DFT results

## CdNi2O4 (space group #141)
r2SCAN+U results
volume: 11.0 Å³/atom